DFT results

Task: estimate the transition-state theory on RPBE//r2SCAN+rVV10 result for the reaction Br* + H* → HBr(g) (recombinative desorption) at two neighbouring atoms of a step's edge (Ge-Br and Ge-H) on otherwise H-covered Si(001)-2×1 with unrebonded SB steps (4.73 nm² cell) (remark: r2SCAN+rVV10 missed its lab check on barriers; a spin crossing wasn't calculated; a state with two lone dangling bonds may have a lower, spin-polarized form; the products lie above the transition state; the saddle may be that of another motion).
Answer: log10 of the rate constant of crossing the barrier in s⁻¹ (400 °C) 0.0, log10 of the rate constant of crossing the barrier in s⁻¹ (600 °C) 3.1, log10 of the rate constant of crossing the barrier in s⁻¹ (800 °C) 5.0 and log10 of the rate constant of crossing the barrier in s⁻¹ (1000 °C) 6.3

Task: estimate the transition-state theory on RPBE//r2SCAN+rVV10 result for the reaction O-Hf(C5H5)(NMe2)2* → O-Hf(C5H5)(NMeCH2)* + HNMe2 (hydrogen transfer between ligands; following O-H* + HfCp(NMe2)3 → O-Hf(C5H5)(NMe2)2* + HNMe2; the grafted Hf is bonded to one O of the surface) on alpha-cristobalite SiO2 (101) surface, single silanol coverage 4.9 /nm² (1.63 nm² cell) (remark: not checked against measurements).
Answer: log10 of the rate constant of crossing the barrier in s⁻¹ (100 °C) -5.7, log10 of the rate constant of crossing the barrier in s⁻¹ (200 °C) -1.8, log10 of the rate constant of crossing the barrier in s⁻¹ (300 °C) 0.8 and log10 of the rate constant of crossing the barrier in s⁻¹ (400 °C) 2.6

Q: What does transition-state theory on HSE06-D3(BJ)//r2SCAN+rVV10 give for the etch step (*Si)SiCl3 + *Si-Cl → *Si-*Si + SiCl4(g), where the two that stay were already bonded before the step (SiCl4 leaving, with a neighbour's Cl; once the site has reacted with 2 HCl) on Cl-terminated Si(111) with one Cl per top-layer Si atom (1.15 nm² cell) (remark: r2SCAN+rVV10 missed its lab check on barriers; includes the strain of a crowded layer)?
A: The log10 of the rate constant of crossing the barrier in s⁻¹ (25 °C) is 6.3, the log10 of the rate constant of crossing the barrier in s⁻¹ (250 °C) is 9.5 and the log10 of the rate constant of crossing the barrier in s⁻¹ (600 °C) is 11.2.